| crystal | space group | functional | remark | net magnetic moment [μB per atom] |
|---|---|---|---|---|
| Mn3Co | Immm | r²SCAN | the magnetic order is undecided | 0.0 |
| orthorhombic BaCa₂Lu₂O₆ | Cmcm | r²SCAN | - | 0.0 |